Computed values

LAK on r²SCAN geometries run on amorphous-phase InGaZnO4, O atom (of a hydroxyl; neighbours Zn at 1.93 Å (which has 4 O), In at 2.13 Å (6 O), Zn at 2.17 Å (5 O); H at 0.979 Å; 0.98 Å from the defect) at interstitial H (charge +1; as a hydroxyl; nearest metals Zn at 2.2 Å, Zn at 2.4 Å, In at 2.5 Å, Ga at 2.7 Å and Ga at 2.8 Å) (remark: such values missed their lab check; a learned potential made the glass) finished: ¹⁷O quadrupole coupling constant (C_Q) = -5.03 MHz, quadrupolar asymmetry parameter ηQ = 0.49